According to DFT-HSE06, wurtzite-structure Zn₀.₆₇Mg₀.₃₃O with 2.08% cation-site occupancy by silicon and 2.08% charge-compensating metal-site vacancies (σ = 0, single SQS configuration, Zn₃₀Mg₁₆SiO₄₈) (remark: not checked against measurements) has a cell parameter a of 3.256 angstrom and a lattice parameter c of 5.171 angstrom.
According to DFT-HSE06, oxygen interstitial close to the amorphous HfO₂/amorphous In₃GaZn₂O₈ interface (5.1 Å from interface 1 in a-HfO₂, coordinated by 3 Hf and 1 O in the +2 charge state and by 3 Hf in the -2 charge state) (remark: one site in one model; one charge is only metastable; the glass itself may hold the carrier; the defect moves or rebonds away from this site; this method missed its lab check) has a thermodynamic charge-state transition energy (+2/0) measured from the valence band top of amorphous In₃GaZn₂O₈ of -0.28 eV, a trap depth below the conduction band of amorphous In₃GaZn₂O₈, +2/0 transition of 2.54 eV, a thermodynamic charge-state transition energy (+2/0) measured from the valence band top of amorphous HfO₂ of 0.16 eV and a trap depth below the conduction band of amorphous HfO₂, +2/0 transition of 5.39 eV.
According to HSE06-D3(BJ)//r2SCAN+rVV10, the reaction Hf* + 4 F* + 4 Sn(acac)2(g) → Hf vacancy + Hf(acac)4(g) + 4 SnF(acac)(g) at a top Hf atom (originally bonded to 6 F) on amorphous HfOF₂ model (1.39 nm² supercell) (remark: r2SCAN+rVV10 missed its lab check on which materials etch; one site of one small amorphous model) has a ΔE_overall per atom removed of 1.69 eV.
At the r2SCAN+rVV10 on rescaled rev-vdW-DF2 geometries level, Al in place of one N atom 2.1 Å below the TiN(100) surface (remark: the same calculation in rev-vdW-DF2 missed its lab check on pure metals; metastable, as a structure with a displaced host atom lies over 1 eV lower; reference state: run without spin, though it may be magnetic) shows a segregation energy relative to the equivalent site 4.3 Å below the surface (negative if this site is favored) of -0.53 eV.
According to DFT-r2SCAN, Cu diffusion along the Σ11 (332)[1-10] symmetric tilt grain boundary in fcc Al (remark: this method missed its lab check) has an activation energy for migration of the Cu–vacancy pair on Al sites along [1-10] of 0.57 eV, an activation energy for migration of the Cu–vacancy pair on Al sites along [11-3] of 1.02 eV and an Em of the Cu interstitial/interstitialcy along [1-10] of 0.66 eV.
According to DFT-r2SCAN, Pd diffusing by the vacancy mechanism in hafnium mononitride [Fm-3m] (N-site substitutional–vacancy pair, vacancy also on the N site) has a Bader charge of Pd in the lowest-energy configuration of -1.73 e, a magnetic moment of Pd in the lowest-energy state of 0 μ_B, a relaxation volume in the lowest-energy state of 14.9 Å3 and a d_min(Pd-Hf) in the lowest-energy configuration of 2.46 angstrom.
According to TASK on r2SCAN geometries, MgZnO2 (Pmc21) with Ga on 12.5% of the Zn sites (2.6×10²¹ cm⁻³) (ordered alloy, periodic array of neutral dopants, at the undoped r2SCAN lattice, no spin-orbit coupling) (remark: not checked against measurements) has an EF − EC (rigid-band approximation, undoped host at the same electron concentration) of 1.484 eV and an electronic density of states at EF from the undoped band structure, rigidly filled with the same number of conduction electrons of 3.4e+21 per eV per cm³.
At the r2SCAN+rVV10 level, the etch step *ReO3 + *Cl → ReO3Cl(g) (the Re is an adatom, and takes Cl from the terrace) on Re(0001) with 5.7×10¹⁴ Cl/cm² on its terrace (1.05 nm² supercell) (remark: not checked against measurements; a higher saddle may lie on the way) shows an energy barrier of 1.54 eV, an Ea,rev (from the adsorbed products) of 0.65 eV and an Ea,overall (largest rise from any state to a later one, incl. desorption) of 4.05 eV.